Calculated properties

| Crystal | Space group | Case | Theory | Remark | Result |
|---|---|---|---|---|---|
| SrSnP | P4/nmm | electrons | HSE06+SOC | - | highest power factor over relaxation time (600 K) 0.69 ×10¹⁰ W/(m K² s); highest power factor over relaxation time (900 K) 1.9 ×10¹⁰ W/(m K² s) |
| Rb2OHBr | P2_1/m | Ba_{Rb} defect, Wyckoff site 2e at 0.22, 0.25, 0.96, growth conditions giving the lowest defect formation energy | r2SCAN+rVV10 with HSE06 band edges | further charges may be stable | formation energy with Fermi level in mid gap -0.37 eV |
| NiSb(0001) [P6_3/mmc]/Si3N4(0001) [P6_3/m] stack | - | - | r2SCAN+rVV10 | this method failed a lab check: work of separation | work of separation 2.10 J/m² |
| Ir4CoV4 | I4/mmm | - | DFT-r2SCAN | - | field gradient Vzz (Ir) 4.10 ×10²¹ V/m²; field gradient's asymmetry (Ir) 0.24; quadrupole coupling size (Ir) 80.8 MHz; highest NQR line (Ir) 40.8 MHz |
| Pd6Ni2Co | Fmmm | - | r2SCAN+SOC | - | magnetic anisotropy constant 0.060 MJ/m³; magnetic anisotropy energy 0.015 meV per magnetic atom |
| Ca2PdPt2 | C2/c | - | DFT-r2SCAN | - | field gradient Vzz (Pt) 26.8 ×10²¹ V/m²; field gradient's asymmetry (Pt) 0.83 |
| TaAs(103) [I4_1md]/Bi2In4S9(100) [P2_1/m] interface | - | - | r2SCAN+rVV10 with HSE06 band edges | this method failed a lab check: a barrier's change between two metals on one substrate | electron barrier 0.11 eV |
| CrAl2S4 | Fd-3m | - | DFT-HSE06 | - | calculated band gap 0.98 eV |